DFT results

Task: estimate the optB86b-vdW result for LaLi₂NaP₂(11-20) in P-3m1, no. 164 (10.7 Å thick film).
Answer: electron affinity 2.92 eV

Task: estimate the PBEsol+D3(BJ) result for the (11-20) surface of KBS2 in R-3c (7.8 Å film).
Answer: electron affinity 0.95 eV

Q: What does DFT-LDA give for BiNa₂Cs(0001) in P-3m1, no. 164 (11.4 Å thick film)?
A: The electron affinity is 1.81 eV.

Q: What does HSE06 hybrid DFT give for NiVBaP₂(100) in I-4m2, no. 119 (3.9 Å thick film)?
A: The electron affinity is 3.64 eV.